Within PBEsol, the manganese palladium antimonide MnPdSb4 (#10) (↑↑↓↓ spin order) is found to have a V/N of 21 Å^3/atom.